TiMo5Si2 (titanium molybdenum silicide) (P-4m2), (001) slab, terminated by Ti over Mo2Si by DFT (r2SCAN) => work function 3.5 eV
Sr6Mg23 intermetallic (Fm-3m), (110) slab, terminated by 2 Sr over half a layer of Mg and 2 Mg by DFT (r2SCAN) => work function 3.1 eV
NbFe4Ru intermetallic (F-43m), (110) slab, terminated by NbFe2Ru over 2 Fe by DFT (r2SCAN) => work function 4.0 eV
Hf2S3 (hafnium sulfide) (Cc), (001) slab, terminated by Hf over 3 S by DFT (r2SCAN) => work function 2.7 eV
D024 Pd3Ti(10-11) (P63/mmc), terminated by TiPd over Pd3Ti by DFT (r2SCAN) => work function 4.6 eV
Y3Pd4 intermetallic (R-3), (14-50) slab, terminated by YPd over YPd2 by DFT (r2SCAN) => work function 3.5 eV
Co2FeSi (Fm-3m), (110) surface, ending in Co2FeSi over Co2FeSi by DFT (r2SCAN) => work function 4.9 eV
Sc2WMn3 intermetallic (C2/m), (110) slab, terminated by half a layer of Mn over Sc by DFT (r2SCAN) => work function 3.1 eV
Hf3BN2(010) (Immm), terminated by Hf3BN2 over Hf3BN2 by DFT (r2SCAN) => work function 3.1 eV
CsCl-type CdPr(100), terminated by Cd over Pr by DFT (r2SCAN) => work function 3.9 eV
HfTiP (P-62m), (11-20) surface, ending in 2 Hf over Ti by DFT (r2SCAN) => work function 4.0 eV
DyCoC (dysprosium cobalt carbide) (P42/mmc), (101) slab, terminated by Co over Dy by DFT (r2SCAN) => work function 2.9 eV
TiNb3N4 (titanium niobium nitride) (Pm-3m), (221) slab, terminated by Nb2N2 over TiNbN2 by DFT (r2SCAN) => work function 4.4 eV
Hf6FeGa2 intermetallic (P-62m), (11-20) slab, terminated by 2 Hf over FeGa2 by DFT (r2SCAN) => work function 3.5 eV
tantalum monoarsenide(001) (I41md), terminated by Ta over As by DFT (r2SCAN) => work function 4.2 eV
Ti5Si4 (Pnma), (001) surface, ending in 4 Ti over Si by DFT (r2SCAN) => work function 3.4 eV